Computed values

crystal	symmetry	case	method	result
Ti2TaW2N5	P3m1	substitutional P on the N site (next to 3 Ta and 3 Ti), 1 in 20	r2SCAN meta-GGA	cell parameter a 2.917 angstrom; lattice parameter c 14.10 angstrom; average distance from the dopant site to its 6 nearest neighbors 2.315 angstrom; relative change in volume per atom 2.675 %
ScTa2Fe9	C2/m	-	DFT (PBEsol)	cell parameter a 8.198 angstrom; lattice parameter b 4.733 angstrom; lattice parameter c 8.140 angstrom
CaPt3B	P-6m2	N substituting for B, 1 in 6	r2SCAN meta-GGA	cell parameter a 5.446 angstrom; lattice parameter c 3.034 angstrom; average distance from the dopant site to its 6 nearest neighbors 2.237 angstrom; relative change in volume per atom 0.652 %
Ag2Sn	P-62m	-	r2SCAN meta-GGA	cell parameter a 8.142 angstrom; lattice parameter c 3.137 angstrom
Ca2Pd4InSn	P-3m1	-	r2SCAN meta-GGA	cell parameter a 4.581 angstrom; lattice parameter c 9.077 angstrom; calculated density 7.443 g/cm^3; mean nearest-neighbor separation 2.791 angstrom; shortest interatomic distance 2.735 angstrom
TiIrP	Pnma	-	r2SCAN meta-GGA	cell parameter a 6.269 angstrom; lattice parameter b 3.716 angstrom; lattice parameter c 7.131 angstrom
MnHfF6	Fm-3m	-	r2SCAN meta-GGA	cell parameter a 8.207 angstrom
Ba4RhO	P2/m	-	r2SCAN meta-GGA	cell parameter a 7.307 angstrom; lattice parameter b 4.293 angstrom; lattice parameter c 7.493 angstrom
BaPt4As6	C2/c	substitutional Si on the As site (site 1 of 3), 4.17% Si	r2SCAN meta-GGA	cell parameter a 8.744 angstrom; lattice parameter b 8.378 angstrom; lattice parameter c 12.06 angstrom; average distance from the dopant site to its 4 nearest neighbors 2.450 angstrom; relative change in volume per atom -0.230 %
Sb2SeTe2	P-1	substitutional Br on the Se site (6-fold site), 1 in 6	r2SCAN+D3(BJ)	cell parameter a 4.289 angstrom; lattice parameter b 11.05 angstrom; lattice parameter c 11.29 angstrom; average distance from the dopant site to its 6 nearest neighbors 3.177 angstrom; relative change in volume per atom 1.424 %
CaZrIr2Al	I-4m2	-	r2SCAN meta-GGA	cell parameter a 4.221 angstrom; lattice parameter c 11.34 angstrom; calculated density 8.920 g/cm^3; mean nearest-neighbor separation 2.719 angstrom; shortest interatomic distance 2.549 angstrom
MgHfN2	R-3m	-	r2SCAN meta-GGA	cell parameter a 3.173 angstrom; lattice parameter c 15.31 angstrom; calculated density 8.616 g/cm^3; mean nearest-neighbor separation 2.213 angstrom; average nearest-neighbor distance around Hf (CN = 6) 2.194 angstrom
CdCN2 (cadmium cyanamide)	R-3m	substitutional Ge on the C site, 1 in 16	r2SCAN meta-GGA	cell parameter a 3.554 angstrom; lattice parameter c 14.72 angstrom; average distance from the dopant site to its 2 nearest neighbors 1.673 angstrom; relative change in volume per atom 1.539 %
GaAs	P42/mnm	Sn substituting for As, 1 in 16	r2SCAN meta-GGA	cell parameter a 6.945 angstrom; lattice parameter c 4.046 angstrom; average distance from the dopant site to its 4 nearest neighbors 2.581 angstrom; relative change in volume per atom 1.615 %
Hf3Ti4N7	R-3m	substitutional H on the N site (site 4 of 4), 4.76% H	r2SCAN meta-GGA	cell parameter a 3.091 angstrom; lattice parameter c 52.83 angstrom; average distance from the dopant site to its 6 nearest neighbors 2.250 angstrom; relative change in volume per atom -0.259 %
RbCu2VS4	Ama2	Cl substituting for S (next to 2 Cu and 1 V), 1 in 16	HSE06 hybrid DFT	cell parameter a 7.585 angstrom; lattice parameter b 18.58 angstrom; lattice parameter c 5.513 angstrom; average distance from the dopant site to its 3 nearest neighbors 2.623 angstrom; relative change in volume per atom 1.972 %